Computed values

| crystal | system | theory | net spin moment of the cell [μB] | largest spin moment on one atom [μB] |
|---|---|---|---|---|
| beta-Mo₂HfO₈ | Bi at the Hf position, 1 in 4 | r2SCAN+rVV10 | 1 | 0.152 |